According to HSE06, NbSnS3Se in P3m1 (on the lattice of NbPtS3Se) has a density of states within about 0.2 eV of the Fermi energy of 0.297 states/eV per atom.

At the r²SCAN+D3(BJ) level, trigonal selenium in P3_121, No. 152 shows a Voigt–Reuss–Hill shear modulus of 10.90 GPa, an E_VRH of 27.53 GPa, a relative energy E_rel (reference: P3221 structure) of 0.00 meV atom⁻¹ and a Poisson's ratio (Hill) of 0.263. Measurements on it find a shear modulus of 6.6 GPa (trigonal gray, polycrystal), a Young's modulus of 23.4 GPa (hexagonal, isotropic average of single-crystal elastic constants, ultrasonics) and a Poisson's ratio of 0.27.